Formula & Space group & Method & Result \\
\hline
triclinic Bi$_{8}$B$_{27}$O$_{36}$F$_{9}$ & P1 & r2SCAN+rVV10 & bulk modulus 41 GPa \\
orthorhombic Ti$_{2}$HfO & Cmmm & r²SCAN & volume 14 Å³/atom \\